| Compound | Case | Theory | ¹⁷O principal hyperfine coupling constant (smallest in magnitude) [MHz] | Principal component of A(¹⁷O) with the second-largest magnitude [MHz] | Oxygen-17 hyperfine interaction tensor eigenvalue farthest from zero [MHz] | Core-polarisation term of the isotropic ¹⁷O HFCC [MHz] |
|---|---|---|---|---|---|---|
| alpha-quartz SiO$_{2}$ | Si vacancy defect next to an interstitial H atom (Vac$_{\mathrm{Si}}$–H$_{\mathrm{i}}$), charge -2, spin 1/2, about C1 symmetry, nucleus: O with 2 Si at 1.60 to 1.81 Å, part of the defect, 2.49 Å from the atom with the most spin | HSE06 hybrid DFT | -13.1 | -13.2 | -28.9 | 3.69 |
| baddeleyite-type HfO$_{2}$ | Ti-for-Hf substitution (Ti$_{\mathrm{Hf}}$), charge -1, spin 1/2, about C1 symmetry, nucleus: O with 1 Ti at 2.03 Å and 2 Hf at 2.03 to 2.09 Å, 2.03 Å from the atom with the most spin | HSE06 hybrid DFT | 0.67 | 5.59 | 7.25 | -0.06 |